Calculated properties

r2SCAN gives orthorhombic Al1 Ga1 Pd1 [Pnma, #62] a formation energy per atom of -0.5 eV per atom.

r2SCAN gives Nb3Au2 [I4/mmm] a formation energy per atom of -0.2 eV per atom.

r2SCAN predicts that tetragonal In1 Mg3 [I4/mmm, #139] has a formation energy per atom of -0.1 eV per atom.

r2SCAN gives orthorhombic Be7 N6 Si1 [Pmn21, #31] a formation energy per atom of -1.2 eV per atom.